A C atom (in C4H12N2Si; bonded to 2 H and N) of the adsorbed product of the step O-SiH(NMe2)2* + H → O-SiH(NMe2)(NMeCH2)* + H2 (earlier: SiH(NMe2)3 binds at O-H and loses NMe2 as HNMe2) on (101) surface of α-cristobalite SiO2 with a single-silanol density of 4.9 nm⁻² (coverage 0.61 × 10¹⁴ cm⁻²) was studied in r2SCAN+rVV10 (remark: the product may have lower forms), where its d(C–H) equals 1.08 Å, its d(C–N) equals 1.38 Å and its vertical offset Δz from the highest non-H atom of the pre-adsorption surface equals 1.8 Å.
Within DFT-r2SCAN, a Ga atom (with a share of the trapped electrons; neighbours O at 1.84, 1.86 and 2.02 Å; nearest metal In at 2.64 Å; 1.48 Å from the defect) at an O vacancy (charge 0; the missing O was bonded to 1 In, 1 Ga and 2 Zn; nearest metals Ga at 1.5 Å, In at 1.9 Å, Zn at 2.4 Å, Zn at 2.5 Å and Zn at 3.6 Å) in amorphous InGaZnO4 of low density (5.24 g/cm³) (remark: a learned potential made the glass) is found to have a change in s-orbital occupation in the atomic sphere relative to the same atom in the defect-free structure of 0.07.